{"compound": "WSn3S5Se3", "space_group": "#6", "method": "r2SCAN+rVV10", "bulk modulus [GPa]": 34}
{"compound": "KAlSe2", "space_group": "#122", "method": "LDA", "mean electron effective mass [m_e]": 0.24}
{"compound": "TaNb", "space_group": "#227", "method": "LAK", "formation energy [eV/atom]": 0.02}
{"compound": "InAl2P2As", "space_group": "#119", "system": "-4.5% (110) biaxial strain", "method": "MACE-MPA-0 (machine-learned potential)", "energy relative to the unstrained cell [meV/atom]": 29.93, "mean in-plane stress, positive in tension [GPa]": -4.649}
{"compound": "fluorite CaF2", "system": "applied [001]–[110] shear of +1.12%", "method": "r²SCAN", "calculated smallest direct gap [eV]": 8.286, "measured": "unstrained CaF2 (fluorite, Fm-3m): smallest direct gap = 11.7 eV (single crystal, Γ15-Γ1 interband transition, above exciton peak, reflection spectra)"}
{"compound": "Cr6Al2GaC3", "space_group": "#12", "method": "r²SCAN", "net magnetic moment [μB/atom]": 0.42}
{"compound": "TiNbMoP3", "space_group": "#146", "method": "HSE06", "density of states within about 0.2 eV of the Fermi level [states/eV per atom]": 0.119}
{"compound": "Ga2InN2Sb", "space_group": "Cm", "method": "PBEsol", "volume [Å³/atom]": 17.0}
{"compound": "MgLa2N2", "space_group": "#139", "method": "r²SCAN", "resistivity from phonons at 300 K (in the basal plane) [μΩ cm]": 132.7, "resistivity from phonons at 300 K (along c) [μΩ cm]": 58.66, "electron-phonon coupling constant λ": 0.848, "electrons' mean free path at 300 K [nm]": 3.356}
{"compound": "TiNbZn2", "space_group": "P4/mmm", "system": "-1% uniaxial strain along [100]", "method": "r²SCAN", "volume [Å³/atom]": 15.4}
{"compound": "B2 CoFe", "space_group": "#221", "method": "HSE06", "net magnetic moment [μB/atom]": 2.49, "measured": "saturation moment per atom = 2.35 μB (CuZn type, 0 K, ordered state)"}
{"compound": "TiNiAg", "space_group": "#107", "method": "HSE06", "volume [Å³/atom]": 14.5}